Computed values

- LaSrAsSe (R3m), O replacing As (OAs): r2SCAN+rVV10 with HSE06 band edges transition level above valence band (+1/0) 1.35 eV, transition level below conduction band (+1/0) 0.02 eV
- columbite-type Nb$_{2}$MgO$_{6}$ (110), top layer O, then O and MgNb: r²SCAN filled surface states above valence top 0.29 eV, tensile surface stress averaged over directions -0.8 N/m
- AlPtHf (11$\bar{2}$1) (P$\bar{6}$2m), top layer 2 Pt, then 2 Hf: r²SCAN work function 4.25 eV
- NbCa$_{2}$N$_{3}$ (20$\bar{1}$) (C2/c), top layer N, then Ca$_{2}$NbN: r²SCAN surface energy 0.69 J/m²
- Dy$_{2}$OS$_{2}$ (Pnma), N replacing S (NS), Wyckoff site 4c, atomic coordinates 0.4, 0.25, 0.01: r2SCAN with HSE06 band edges (remark: further charges may be stable) zero phonon line (electron capture at charge 0) 2.36 eV, relaxation energy (electron capture at charge 0) 0.72 eV, mean phonon energy (electron capture at charge 0) 36 meV, lower bound on the Huang Rhys factor (electron capture at charge 0) 20.1, classical barrier to nonradiative capture (electron capture at charge 0) 0.95 eV, emission peak if radiative (electron capture at charge 0) 1.65 eV
- GaCo$_{4}$Y$_{4}$ (001) (C2/m), top layer YCo, then Y: r²SCAN outer atoms move out from slab middle (Co) -0.20 Å, outer atoms move out from slab middle (Y) 0.00 Å
- LaMg3Bi3 (R-3), Bi vacancy, in the growth that favours it most: r2SCAN+rVV10 with HSE06 band edges formation energy with Fermi level in mid gap 1.99 eV
- MgBi$_{2}$O$_{4}$ (C2/m), Pb replacing Bi (PbBi), at the allowed chemical potentials that minimize its formation energy: r2SCAN with HSE06 band edges formation energy with Fermi level in mid gap 0.54 eV
- IrVTi$_{2}$ (111) (Ama2), top layer TiV, then 2 Ti and, on the other side, top layer TiV, then 2 Ir: r²SCAN mean surface energy 2.46 J/m², mean tensile surface stress averaged over directions 0.4 N/m
- HgSeTe (38.1% Te) (P3$_{2}$21), random solid solution: r2SCAN+rVV10 volume 28.0 Å³ per atom
- ordered Ba$_{0.5}$Ca$_{0.5}$As (10$\bar{1}$1) (P$\bar{6}$m2), top layer a half-occupied layer of As, then Ca, from the bulk band edges: r2SCAN+rVV10 ionization potential 3.77 eV
- ordered Mg$_{0.5}$Cd$_{0.5}$O (Cm), excess electron self-trapped as a small polaron: r²SCAN (remark: no self-trapped carrier was found) trapping energy 0.00 eV
- (Gd$_{0.875}$La$_{0.125}$)$_{2}$Sn$_{2}$O$_{7}$ (Fd$\bar{3}$m), random solid solution: HSE06 calculated band gap 4.51 eV
- SnSO$_{4}$ (101) (Pnma), top layer a half-occupied layer of Sn, then 2 O, from the bulk band edges: r2SCAN+rVV10 ionization potential 6.67 eV
- MoZr$_{2}$O$_{6}$ (01$\bar{1}$) (P$\bar{1}$), top layer O, then O and Zr$_{2}$MoO$_{2}$: r2SCAN+U moment within spheres of topmost atoms (Mo) 1.10 μB
- La10Se19 (P42/n), Br on Se's site, site 2a at 0.25 0.25 0.25: r2SCAN+rVV10 with HSE06 band edges transition level above valence band (+1/0) 1.04 eV, transition level below conduction band (+1/0) 0.01 eV
- Mo (100), top layer a half-occupied layer of Mo, then Mo: r²SCAN work function 3.06 eV [experiment: work function 4.3 eV (bcc, (100) face, field emission)]
- gamma-LiIO$_{3}$ (010), top layer O, then O, from the bulk band edges: r²SCAN ionization potential 7.68 eV
- Cd$_{0.25}$Zn$_{0.75}$GeAs$_{2}$ (I$\bar{4}$2d), random solid solution: HSE06 calculated band gap 0.92 eV
- Bi$_{2}$Ba$_{2}$O$_{5}$ (P2$_{1}$/c), Ni replacing Bi (NiBi), at the allowed chemical potentials that minimize its formation energy: r2SCAN with HSE06 band edges formation energy with Fermi level in mid gap 1.36 eV
- Ti$_{2}$Tb$_{2}$O$_{5}$S$_{2}$ (I4/mmm), Zr replacing Tb (ZrTb), at the allowed chemical potentials that minimize its formation energy: r2SCAN with HSE06 band edges formation energy with Fermi level in mid gap -0.34 eV
- InCd$_{2}$AgS$_{4}$ (I$\bar{4}$2m), In on the Cd site (InCd), at the allowed chemical potentials that minimize its formation energy: r2SCAN+rVV10 with HSE06 band edges formation energy with Fermi level in mid gap 0.10 eV
- Ga$_{2}$NiSc (021) (Cmcm), top layer Sc, then Ga: r²SCAN outer atoms move out from slab middle (Sc) -0.20 Å
- CdCu$_{2}$SiTe$_{2}$S$_{2}$ (Fmm2), Mg replacing Cu (MgCu), at the allowed chemical potentials that minimize its formation energy: r2SCAN with HSE06 band edges formation energy with Fermi level in mid gap 1.07 eV
- CdTe, defect pair of Ga replacing Cd and In replacing Cd (GaCd–InCd): r²SCAN transition level above valence band (+2/0) 1.07 eV
- Nb$_{2}$Sr$_{4}$O$_{9}$ (P6$_{3}$/m), vacancy on the Sr sublattice (VSr), Wyckoff position 4f (1/3, 2/3, 0.14): r2SCAN with HSE06 band edges (remark: further charges may be stable) emission width at 300 K (electron capture at charge -1) 0.72 eV
- ordered Ga$_{0.25}$Al$_{0.75}$N (P$\bar{4}$3m), H interstitial defect (H$_{i}$): HSE06 transition level above valence band (+1/-1) 3.09 eV, transition level below conduction band (+1/-1) 1.54 eV
- BiAgCa (P6$_{3}$mc), C replacing Bi (CBi): r2SCAN+rVV10 with HSE06 band edges transition level above valence band (0/-1) 0.00 eV, transition level below conduction band (0/-1) 0.12 eV
- Ag2CuAsO4 (P1), Nd on Ag's site, site 1a at 0.17 0.75 0.53, in the growth that favours it most: r2SCAN with HSE06 band edges (remark: further charges may be stable) formation energy with Fermi level at valence band top (charge +2) 1.54 eV
- AlGa$_{2}$Ag$_{3}$Se$_{6}$ (105) (I$\bar{4}$), top layer GaSe, then Se, GaSe, Ag, Se, Ag and GaSe, from the bulk band edges: HSE06 electron affinity 4.45 eV
- LiIrSn4 (I4/mcm), (110) surface, ending in Sn over LiIr and, on the other side, ending in 2 Sn over Sn: r²SCAN mean surface energy 0.70 J/m², mean tensile surface stress averaged over directions 1.5 N/m
- half-Heusler SnCoTa (F$\bar{4}$3m), Sb replacing Sn (SbSn): r2SCAN with HSE06 band edges (remark: further charges may be stable) transition level above valence band (+1/0) 1.51 eV, transition level below conduction band (+1/0) 0.02 eV